Compound  Space group  Case  Theory  Remark  Result
BaNb6O9Zn  Pmm2, no. 25  intermediate defect pair  HSE12s  -  DOS within ~0.4 eV of E_F 0.178 states/eV per atom
Al2CuNiRu2  P4mm, no. 99  -  rVV10  -  DOS within ~0.4 eV of E_F 0.910 states/eV per atom
CsCl-type RuV  -  Ni dopant on a vanadium site (Ni(V)), 1 in every 16 substituted  DFT-PBEsol  -  DOS within ~0.4 eV of E_F 1.270 states/eV per atom
Si3Y5  P63/mcm, no. 193  -  hybrid DFT (HSE06)  -  DOS within ~0.4 eV of E_F 0.434 states/eV per atom
Ag3AsO4  P-43n  -  v2-sregTM  -  DOS within ~0.4 eV of E_F 0.302 states/eV per atom
HfPt3Se6Te2  P3m1  neutral Pt vacancy (site 3 of 3), 36-atom cell  rev-vdW-DF2  -  DOS within ~0.4 eV of E_F 0.366 states/eV per atom
AuGa3Sc4  P4/mmm, no. 123  -  TASK  -  DOS within ~0.4 eV of E_F 0.492 states/eV per atom
Pt3Si  Pnma, no. 62  Sb dopant on a Si site (SbSi), 1 in every 8 substituted  DFT-PBEsol  -  DOS within ~0.4 eV of E_F 0.303 states/eV per atom
Ca2Ga4InPt3  C222, no. 21  -  DFT-PBEsol  -  DOS within ~0.4 eV of E_F 0.446 states/eV per atom
Y10In3Te3  P-62m  -  DFT (r2SCAN)  -  DOS within ~0.4 eV of E_F 0.702 states/eV per atom
C6CrTa3Ti2  P-1, no. 2  -  hybrid DFT (HSE06)  -  DOS within ~0.4 eV of E_F 0.195 states/eV per atom; DOS spin polarization near E_F -7.08 %; largest single-site spin moment (m_max) 2.404 μ_B
NbPd2  Immm, no. 71  Zr dopant on a Nb site (ZrNb), 1 in every 9 substituted  hybrid DFT (HSE06)  -  DOS within ~0.4 eV of E_F 0.487 states/eV per atom
Ag4Al3Ca2Zn  P-4m2, no. 115  -  hybrid DFT (HSE06)  -  DOS within ~0.4 eV of E_F 0.437 states/eV per atom
Si3Zr5  P-31m, no. 162  Al dopant on a Si site (AlSi), 1 in every 18 substituted  DFT (r2SCAN)  -  DOS within ~0.4 eV of E_F 0.483 states/eV per atom
Hf2Mn3Ge  R-3m  -  DFT (r2SCAN)  -  DOS within ~0.4 eV of E_F 0.832 states/eV per atom; DOS spin polarization near E_F -39.10 %; largest single-site spin moment (m_max) 3.138 μ_B
AgSb4Sn5  Fmmm, no. 69  -  DFT-PBEsol  -  DOS within ~0.4 eV of E_F 0.486 states/eV per atom
C4MoTi6V  R3m, no. 160  neutral C vacancy (Vac(C)) (next to 1 Mo, 4 Ti and 1 V), cell size N_atoms = 24  DFT (r2SCAN)  -  DOS within ~0.4 eV of E_F 0.730 states/eV per atom
CuFePd2  P4/mmm, no. 123  neutral Pd vacancy (VPd), cell size N_atoms = 32  DFT-PBEsol  -  DOS within ~0.4 eV of E_F 0.741 states/eV per atom; DOS spin polarization near E_F -45.74 %; net spin magnetisation per cell 27.84 μ_B; largest single-site spin moment (m_max) 3.049 μ_B
Ag2Al9Cu2Ni2  P3m1, no. 156  -  optPBE-vdW  -  DOS within ~0.4 eV of E_F 0.239 states/eV per atom
AgCa2Sn4Zn3  C222, no. 21  Ge dopant on a Sn site (GeSn) (site 2 of 3), 1 in every 12 substituted  DFT-PBEsol  -  DOS within ~0.4 eV of E_F 0.253 states/eV per atom
As2In5N2P  Cm, no. 8  neutral As vacancy (VAs) (site 2 of 2), cell size N_atoms = 30  hybrid DFT (HSE06)  -  DOS within ~0.4 eV of E_F 0.157 states/eV per atom
A15 GaNb3  -  -  WC  -  DOS within ~0.4 eV of E_F 1.295 states/eV per atom
Ba2Ir3O8  C2/m, no. 12  Cl dopant on an O site (ClO) (site 2 of 3), 1 in every 16 substituted  HSEsol  doubtful: the average over energy may be far from the value at the Fermi level itself, and can even change the other way  DOS within ~0.4 eV of E_F 0.190 states/eV per atom
Al5Cu  P-6m2, no. 187  neutral Cu-on-Al antisite defect (CuAl) (site 2 of 3), cell size N_atoms = 24  LAK  -  DOS within ~0.4 eV of E_F 0.366 states/eV per atom
Y4PtIn3  P4/mmm  Ag substituting for Pt, 1 in 4  DFT (r2SCAN)  -  DOS within ~0.4 eV of E_F 0.552 states/eV per atom
La4RuCuAu2  Pmm2  -  r2SCAN+SOC  -  DOS within ~0.4 eV of E_F 0.741 states/eV per atom; E_mix (ref. La4RuCu3 and La4RuAu3, both Pmm2) -0.357 meV atom⁻¹
MoN  P63/mmc  Ga substituting for Mo (site 1 of 2), 1 in 16  r2SCAN+SOC  -  DOS within ~0.4 eV of E_F 0.368 states/eV per atom
In4Sn  C2/m  Al substituting for Sn, 1 in 6  DFT-PBEsol  -  DOS within ~0.4 eV of E_F 0.452 states/eV per atom
CSi5Sn6  Cm, no. 8  -  DFT-PBEsol  -  DOS within ~0.4 eV of E_F 0.164 states/eV per atom
Mo2Ta  I4/mmm, no. 139  Mn dopant on a Mo site (MnMo), 1 in every 18 substituted  DFT-PBEsol  -  DOS within ~0.4 eV of E_F 0.490 states/eV per atom
GeSi5Ti2V8  P1, no. 1  neutral Ti-on-vanadium antisite defect (Ti(V)) (site 4 of 4), cell size N_atoms = 32  DFT (r2SCAN)  -  DOS within ~0.4 eV of E_F 0.750 states/eV per atom
Ga5Ti5Zn2  C2/m, no. 12  Ta dopant on a Ti site (TaTi) (next to 6 Ga, 2 Ti and 4 Zn), 10% Ta doping  DFT-PBEsol  -  DOS within ~0.4 eV of E_F 0.591 states/eV per atom